Calculated properties

IrPtGe2 [Pmn21] was studied in r2SCAN, where its nearest neighbours (Pt–Ge) equals 2.46 Å and its nearest neighbours (Ir–Ge) equals 2.48 Å. KCaIBr$_2$ [Cmcm] was studied in r2SCAN+rVV10, where its nearest neighbours (Ca–Br) equals 2.90 Å, its nearest neighbours (Ca–I) equals 3.09 Å and its nearest neighbours (K–Br) equals 3.35 Å. the cesium magnesium phosphide CsMgP [P4/nmm] was studied in r2SCAN+rVV10, where its nearest neighbours (Mg–P) equals 2.64 Å and its nearest neighbours (Cs–P) equals 3.59 Å. Within r2SCAN, the copper vanadium telluride CuVTe$_2$ [P2$_1$/m] is found to have a nearest neighbours (Cu–Cu) of 2.58 Å, a nearest neighbours (Cu–Te) of 2.60 Å and a nearest neighbours (V–Te) of 2.68 Å. Within r2SCAN, the V-Mo-Pd compound VMoPd$_3$ [C2/m] is found to have a nearest neighbours (Mo–Mo) of 2.61 Å, a nearest neighbours (Pd–Pd) of 2.67 Å, a nearest neighbours (Mo–Pd) of 2.71 Å and a nearest neighbours (V–Pd) of 2.72 Å. Within r2SCAN, the barium ytterbium silver sulfide BaYbAgS$_3$ [C2/m] is found to have a nearest neighbours (Ag–S) of 2.57 Å, a nearest neighbours (Yb–S) of 2.75 Å and a nearest neighbours (Ba–S) of 3.08 Å. Within r2SCAN, LiRh3Sn5 [Pbcm] is found to have a nearest neighbours (Li–Rh) of 2.63 Å and a nearest neighbours (Rh–Sn) of 2.64 Å. NaPr$_2$(SO$_4$)$_2$F$_3$ [C2/c] was studied in r2SCAN, where its nearest neighbours (S–O) equals 1.47 Å, its nearest neighbours (Na–F) equals 2.31 Å and its nearest neighbours (Pr–F) equals 2.36 Å.